We ran GGA-PBEsol on Cd2PAt (space group I-42d) and found that its direction-averaged hole mass mh (harmonic mean) is 0.154 mₑ, its GH is 11.05 GPa, its Young's modulus (Voigt–Reuss–Hill average) is 30.15 GPa, its C11 is 44.67 GPa and its C12 is 31.17 GPa.
We ran r²SCAN on LuAuSSe (space group R-3m) and found that its direction-averaged hole mass mh (harmonic mean) is 0.937 mₑ.
We ran r2SCAN+D3(BJ)+SOC on AgGaSTe (space group Cc) and found that its direction-averaged hole mass mh (harmonic mean) is 0.255 mₑ.
We ran r²SCAN on Ag2GaBSe4 (space group I-4) (remark: doubtful) and found that its direction-averaged hole mass mh (harmonic mean) is 0.714 mₑ.
When Fr4Na4Te3Se (space group I4mm) is calculated with TASK, the direction-averaged hole mass mh (harmonic mean) is 1.172 mₑ.
When Be4ZnCd3Se8 (space group P1) is calculated with OFR2, the direction-averaged hole mass mh (harmonic mean) is 0.412 mₑ.
We ran WC on RbTlBa2Br6 (space group R3) and found that its direction-averaged hole mass mh (harmonic mean) is 7.468 mₑ.
We ran r²SCAN on LiZrNO (space group Pmmn) (remark: doubtful) and found that its direction-averaged hole mass mh (harmonic mean) is 0.460 mₑ.
When YAgSe2 (space group P3m1) is calculated with DFT-LDA, the direction-averaged hole mass mh (harmonic mean) is 0.370 mₑ.
When CaSr2Sb2 (space group P-3m1) is calculated with vdW-DF3-opt1, the direction-averaged hole mass mh (harmonic mean) is 0.267 mₑ, the GH is 14.65 GPa, the Young's modulus (Voigt–Reuss–Hill average) is 38.52 GPa, the C11 is 55.49 GPa and the C12 is 31.92 GPa.
We ran GGA-PBEsol on Na2LiSbSe4 (space group I-4) (remark: doubtful: it relaxed to a cell whose proportions differ from the given one's by over 8%) and found that its direction-averaged hole mass mh (harmonic mean) is 0.969 mₑ, its C11 is 40.57 GPa, its C12 is 13.73 GPa, its C13 is 18.73 GPa and its C33 is 20.02 GPa.
When YGaCO (space group R-3m) is calculated with r²SCAN, the direction-averaged hole mass mh (harmonic mean) is 0.292 mₑ.
We ran GGA-PBEsol on BaSrHf2O6 (space group Imm2) (remark: doubtful: two programs disagree under PBEsol) and found that its direction-averaged hole mass mh (harmonic mean) is 0.823 mₑ.
We ran MVS on NaAgTe (space group P63/mmc) and found that its direction-averaged hole mass mh (harmonic mean) is 0.277 mₑ.
We ran SCAN+rVV10 on InGaV2O8 (space group C2/m) (remark: doubtful) and found that its direction-averaged hole mass mh (harmonic mean) is 1.427 mₑ.
When CsRb5C2O6F2 (space group Pm) is calculated with DFT-LDA (remark: doubtful), the direction-averaged hole mass mh (harmonic mean) is 4.357 mₑ.
When Ba2SrCaO4 (space group P2/m) is calculated with GGA-PBEsol, the direction-averaged hole mass mh (harmonic mean) is 1.034 mₑ, the GH is 46.86 GPa, the Young's modulus (Voigt–Reuss–Hill average) is 119.2 GPa, the Poisson's ratio from the Hill-averaged bulk and shear moduli is 0.271 and the aggregate compressional wave velocity VP is 5.243 km/s.
When MgZnRb2F6 (space group Fm-3m) is calculated with DFT-LDA (remark: doubtful), the direction-averaged hole mass mh (harmonic mean) is 3.514 mₑ.
We ran DFT-LDA on CdAlInSeTe3 (space group P1) and found that its direction-averaged hole mass mh (harmonic mean) is 0.252 mₑ and its mixing energy relative to CdAl2SeTe3 and CdIn2SeTe3 in the P1 structure is -3.038 meV per atom.
When NaLaAuBi (space group F-43m) is calculated with MGGAC, the direction-averaged hole mass mh (harmonic mean) is 0.446 mₑ.
We ran PBEsol+U on Ca3Zn3BiSb2H3 (space group R3) and found that its direction-averaged hole mass mh (harmonic mean) is 0.154 mₑ.
We ran LAK on Sc2TaNbO8 (space group P-1) and found that its direction-averaged hole mass mh (harmonic mean) is 2.636 mₑ.
When ScIn2AlO6 (space group C2/m) is calculated with GGA-PBEsol, the direction-averaged hole mass mh (harmonic mean) is 1.214 mₑ, the GH is 89.08 GPa, the Young's modulus (Voigt–Reuss–Hill average) is 229.3 GPa, the Poisson's ratio from the Hill-averaged bulk and shear moduli is 0.287 and the aggregate compressional wave velocity VP is 7.061 km/s.
We ran GGA-PBEsol on Fr2RbBiH2F4 (space group I4/mmm) and found that its direction-averaged hole mass mh (harmonic mean) is 0.711 mₑ and its highest phonon frequency at q = 0 for the cell used in the calculation is 1241 cm⁻¹.
We ran LDA+U on AuSeO3 (space group P-1) (remark: doubtful) and found that its direction-averaged hole mass mh (harmonic mean) is 0.836 mₑ.
We ran GGA-PBEsol on Y2Zn2AsSbO2 (space group P4mm) and found that its direction-averaged hole mass mh (harmonic mean) is 0.303 mₑ, its GH is 35.57 GPa, its Young's modulus (Voigt–Reuss–Hill average) is 92.61 GPa, its C11 is 181.9 GPa and its C12 is 35.22 GPa.
When Zn2SnSe4 (space group I-42m) is calculated with r²SCAN, the direction-averaged hole mass mh (harmonic mean) is 0.385 mₑ.
When InSiCN (space group P3m1) is calculated with MVS, the direction-averaged hole mass mh (harmonic mean) is 0.560 mₑ.
When Cd6S5Se (space group C222) is calculated with GGA-PBEsol, the direction-averaged hole mass mh (harmonic mean) is 0.247 mₑ, the GH is 17.20 GPa, the Young's modulus (Voigt–Reuss–Hill average) is 47.09 GPa, the Poisson's ratio from the Hill-averaged bulk and shear moduli is 0.368 and the aggregate compressional wave velocity VP is 4.061 km/s.
When Cd2HgBe2S5 (space group R3m) is calculated with GAM, the direction-averaged hole mass mh (harmonic mean) is 0.650 mₑ.
We ran r2SCAN+rVV10 on InGeS (space group R-3m) and found that its direction-averaged hole mass mh (harmonic mean) is 0.180 mₑ.
When PbZn4SSe4 (space group I-4m2) is calculated with GGA-PBEsol, the direction-averaged hole mass mh (harmonic mean) is 0.735 mₑ.